Calculated properties

formula & space group & theory & ρ [g cm⁻³] & average nearest-neighbor distance [Å] & lattice parameter a [Å] & c [Å] & average distance from the Pt site to its 8 nearest neighbors [Å] \\
\hline
rhombohedral CoPt$_3$Si$_8$ & R$\bar{3}$m, No. 166 & PBE & 7.799 & 2.411 & 4.009 & 39.88 & 2.501 \\